DFT results

PBEsol run on individual Ir adatom on a one-atom-thick Pt overlayer lattice-matched to its Ir(111) substrate (remark: the same calculation in r2SCAN+rVV10 missed its lab check on metal adatoms; functionals disagree on its spin; the added element's arrangement is assumed) finished: E_ads (vs. isolated atom, negative = bound) = -5.069 eV
r2SCAN run on TiSi2 (Fddd, orthorhombic), C54 structure, axes b < a < c, in biaxial tension in (100), equal strains in the plane, free along its normal finished: relative volume change at 0.8% biaxial strain = 1.5 %, relative volume change at 2% biaxial strain = 3.8 %, relative volume change at 4% biaxial strain = 7.6 %, relative volume change at 6% biaxial strain = 11.5 %, relative volume change at 8% biaxial strain = 15.3 %
optB88-vdW//rev-vdW-DF2 run on the reaction CH3N(CH2)NH2* → CH3NCH2* + NH2* on Mo/N-terminated β-Mo2N(001) (remark: the same calculation in rev-vdW-DF2 missed its lab check) finished: reaction barrier measured from the adsorbed reactant = 0.27 eV
LAK on r2SCAN geometries run on amorphous In-Ga-Zn-O (In:Ga:Zn = 1:1:4), H atom (neighbours Ga at 1.60 Å (which has 3 O), In at 2.21 Å (5 O); nearest O at 2.56 and 2.66 Å) at an O vacancy holding one H (charge -1; as H on metal; the missing O was bonded to 1 In, 1 Ga and 1 Zn; nearest metals Ga at 2.0 Å, In at 2.1 Å, Zn at 2.4 Å, In at 3.2 Å and Zn at 3.5 Å) (remark: such values missed their lab check, which had only other elements; a learned potential made the glass; it may ionize in a larger cell; metals trap two of the electrons, and in HSE06 such forms are almost never as stable as charge +1) finished: ²H QCC (C_Q) = 0.064 MHz, electric-field-gradient (EFG) asymmetry η = 0.32